Formula & Space group & System & Theory & Result \\
\hline
Pr3Rh2Sn2 & Pbcm & (001) surface & DFT-r2SCAN & surface energy per unit area 1.09 J/m² \\
Co2Si & Pnma & (001) surface & DFT-r2SCAN & E$_{vac}$ − E$_F$ 4.61 eV \\